- gallium(III) nitride (P63mc, no. 186), Ga-site Y at a full basal ⟨a⟩ screw dislocation, Burgers vector 1/3⟨11-20⟩, line along ⟨11-20⟩, core structure: shuffle set, in the middle of a six-membered ring, one defect per 12.7 Å of line: r2SCAN nearest-neighbor distance of Y at the dislocation core, charge state 0 2.24 angstrom, Löwdin charge on Y at the dislocation core in charge state 0 1.13 e, lowest-energy site to core center distance (q = 0) 1.2 angstrom, excess Voronoi volume, in the undecorated dislocation core, of the lowest-energy site for defect charge 0 2.1 %